Simulation summary

Within r2SCAN on HSE06 geometries, Sr_Hf-W_Hf in monoclinic hafnium dioxide (charge -2, spin 1, about C1 symmetry, nucleus: Hf with 7 O at 2.06 to 2.26 Å, 3.4 Å from the atom with the most spin) (remark: hardly checked against measurements for such a metal; the isotropic part lacks core polarization) is found to have an isotropic ¹⁷⁷Hf hyperfine coupling a of 6.41 MHz and an axial ¹⁷⁷Hf hyperfine coupling b (A∥ = a + 2b) of -0.20 MHz.
Within HSE, Sc_Hf-V_O in ordered Hf0.5Zr0.5O2 (No. 7) (polar orthorhombic phase, Hf and Zr in alternate (001) planes, charge 0, spin 1/2, on the O site with 2 Hf and 1 Zr at a mean 2.11 Å, about C1 symmetry, nucleus: Hf with 6 O at 2.02 to 2.22 Å, 3.61 Å from the atom with the most spin) (remark: the isotropic part lacks core polarization) is found to have an isotropic ¹⁷⁷Hf hyperfine coupling a of 60.5 MHz and an axial ¹⁷⁷Hf hyperfine coupling b (A∥ = a + 2b) of 8.08 MHz.